Simulation summary

compound  space group  system  theory  result
cubic zinc monoselenide  -  Hg substituting for Zn, 1-in-27 replacement  r2SCAN  unit-cell edge length a 5.685 Å; ⟨d⟩ from the doped site to its 4 NNs 2.626 Å; relative variation of the volume per atom 0.997 %
Sc$_{2}$IrO$_{6}$  P4$_{2}$/mnm  (001) surface, film thickness 9.3 Å  HSE06  work function Φ 3.99 eV
CoPt  -  thin film exposing the (10$\bar{1}$0) face, ≈9-Å-thick layer  r2SCAN  work function Φ 5.24 eV
Ga$_{2}$B$_{3}$N$_{3}$As$_{2}$  Cm  Ge substituting for As (3-fold site), dopant: Ge, 25%  r2SCAN  unit-cell edge length a 10.51 Å; unit-cell parameter b 3.008 Å; unit-cell edge length c 7.762 Å; ⟨d⟩ from the doped site to its 3 NNs 2.031 Å; relative variation of the volume per atom -0.491 %